Formula & Symmetry & System & Theory & Remark & Result \\
\hline
MoSi$_2$(10-11) surface reaction SiH$_2$I* → SiHI* + H* (hexagonal crystal structure, Si-terminated slab) & - & - & RPBE//rev-vdW-DF2 & not checked against measurements; the surface itself rearranges & reaction energy relative to isolated adsorbed species, without coadsorbate interactions -0.47 eV \\
near-interface oxygen vacancy in a-SiO$_2$/a-InGaZnO$_4$, structural model 2 & - & at a depth of 2.1 Å in amorphous InGaZnO$_4$ from interface 2 & TASK & one site in one model; one charge is only metastable; the glass itself may hold the carrier; a lower structure may be missing; the same calculation in HSE06 missed its lab check & E(+2/0) − E$_V$, with E$_V$ of amorphous InGaZnO$_4$ 2.71 eV \\
Si & - & Te$_{Si}$, charge +1, spin 1/2, about Td symmetry, nucleus: Si with 4 Si at 2.35 to 2.36 Å, 3.64 Å from the atom with the most spin, mean of 12 alike & r2SCAN on HSE06 geometries & probably depends on the cell's size; sensitive to the k-mesh & net spin within the atom's Voronoi cell 0.007 electrons \\
TaF5 adsorbed on Si-terminated TaSi2(10-12) & - & - & RPBE//rev-vdW-DF2 & the same calculation in rev-vdW-DF2 missed its lab check & adsorption energy ΔE$_{ads}$ (exothermic negative) 0.06 eV; ΔE$_f$ (vs. Ta(s), HF(g), H$_2$(g)) -5.20 eV \\
gaseous Pb(OH)3 & - & - & ωB97M-V//PBE0-D3(BJ) & - & spin multiplicity of the ground state 2 \\
bare Ru(0001) & - & reaction [C6H17N2Si]* + RuCp2 → C5H5* + [C6H17N2Si]Ru(C5H5)* (RuCp2 = bis(cyclopentadienyl)ruthenium) at a full inhibitor layer of bis(dimethylamino)dimethylsilane (bound by SiMe2(NMe2)2 → SiC6H17N2* + ½ H2; 1.9 per nm²), less one molecule per cell,, 1.57 nm² cell, gas at 10 Pa & transition-state theory on optB88-vdW//r2SCAN+rVV10 & not checked against measurements; from a constrained structure, not a true saddle; the product can fall back, so it assumes a further step that takes 1 s; with estimated vibrations & log10 of the net turnover frequency in s⁻¹ at 150 °C, neglecting competing reactions -16.2; log10 of the net turnover frequency in s⁻¹ at 250 °C, neglecting competing reactions -15.2; log10 of the net turnover frequency in s⁻¹ at 350 °C, neglecting competing reactions -14.9 \\
an isolated pair of neutral F and Ba atoms & - & lowest electronic state found, head-on collision, by centre-of-mass energy & scalar-relativistic ωB97M-V & not checked against measurements & classical turning point at 1 eV 1.527 angstrom; classical turning point at 3 eV 1.472 angstrom; classical turning point at 10 eV 1.344 angstrom; classical turning point at 30 eV 1.165 angstrom; classical turning point at 100 eV 0.942 angstrom; classical turning point at 300 eV 0.727 angstrom \\
threefold-coordinated Si atom (C_3≡Si•) near the interface of SiO$_2$ on polar 4H-SiC faces & - & 0.8 Å into the 4H-SiC from interface 1, the Si face, (0001), of 4H-SiC against SiO2, total charge 0, reaction: Si• + H2 → Si-H + H & RPBE & one path at one site in one model; the released atom ends up bonded, not free; the same calculation in HSE06 missed its lab check & relative energy of the initial state (zero: separated neutral dangling bond and H$_2$ gas molecule) 0.34 eV; energy at the top of the minimum-energy path relative to the unreacted neutral dangling bond and isolated H$_2$ 1.22 eV; final-state energy, E$_{FS}$, with the bare neutral dangling bond and H$_2$ in the gas phase as the energy zero -0.45 eV; reaction energy from isolated reactants to isolated products 1.21 eV \\
gaseous ZrCl2⁻ & - & doublet, anion of: zirconium dichloride & ωB97X-D3(BJ) & - & Zr partial atomic charge (Hirshfeld) -0.25 e; Hirshfeld (stockholder) charge of each Cl atom -0.38 e; Hirshfeld N$_α$ − N$_β$ for the Zr atom 0.99; Hirshfeld spin population ρ$_{spin}$ of each Cl 0.01 \\
SiCl(CH$_3$)$_3$ + Si$_2$H$_6$ → SiH(CH$_3$)$_3$ + SiH$_3$SiH$_2$Cl (gas-phase ligand exchange) & - & - & PW6B95-D3(BJ)//ωB97X-D3(BJ) & not checked against measurements & molar reaction enthalpy Δ$_r$H at T = 298 K 28.2 kJ mol⁻¹ \\
free-standing Hf$_{0.5}$Zr$_{0.5}$O$_2$ slab (parent phase: polar orthorhombic Pca21, orientation: (011), cation layers: 6) & - & P ∥ c, alt. Hf/Zr planes, F⁻ ads. on (+) face, O swapped for F on (−) face, 1 each per 37 Å² & r2SCAN+rVV10 & not checked against measurements & cation layer 1–2 spacing change vs. bulk (layer 1 at the positive polar face) -22.5 %; cation layer 2–3 spacing change vs. bulk (layer 1 at the positive polar face) 11.9 %; cation layer 3–4 spacing change vs. bulk (layer 1 at the positive polar face) -4.1 %; cation layer 4–5 spacing change vs. bulk (layer 1 at the positive polar face) 6.2 %; cation layer 5–6 spacing change vs. bulk (layer 1 at the positive polar face) -10.6 % \\
methylated a-SiO$_2$ slab modeling SiOCH, bearing 2.8 Si-CH$_3$ groups and 1.4 OH groups per nm² & - & reaction O-H* + PH2(tBu) → O-PH2* + isobutane (PH2(tBu) = (tert-butyl)phosphine), slab cell with a surface area of 1.45 nm² & optB88-vdW//r2SCAN+rVV10 & not checked against measurements; one patch of a glass that a learned potential made; the slab may have a lower form & reaction energy including product desorption, relative to the separated reactants -0.41 eV \\
3C-SiC & F-43m & Nb on C's site & r2SCAN with HSE06 band edges & a further charge may be stable & maximum stable charge state, q$_{max}$ 3 e; minimum stable charge q$_{min}$ 0.00 e \\
NiSi & Pnma & (001) facet, outer planes as cut: Si/Ni/Ni/Si at depths of 0.0/0.6/1.3/1.9 Å, axes: 5.2 × 3.4 × 5.6 Å & optB88-vdW//rev-vdW-DF2 & not checked against measurements & surface energy σ 1.95 J m-2 \\
trisilylamine adsorbed on hydroxylated rutile SnO2(110), with 4.7 terminal OH and 4.7 bridging OH per nm² & - & molecular adsorbate, areal density 0.78 nm⁻² & rev-vdW-DF2//r2SCAN+rVV10 & not checked against measurements; depends on the slab's thickness; at best metastable, as a reacted form is lower in r2SCAN+rVV10 & adsorbate binding energy E$_b$ (more negative = stronger binding) -0.44 eV \\
O-site F in amorphous In-Zn mixed oxide ([In]:[Zn] = 5:1) & - & at an O site originally bonded to Zn at 2.04 Å, In at 2.27 Å, In at 2.32 Å, In at 2.43 Å, In at 2.53 Å, Fermi level at the conduction band minimum, against ½F2 and ½O2 & r2SCAN meta-GGA & a learned potential made the glass; not checked against measurements; one site in one model & formation energy at charge +1 -1.87 eV \\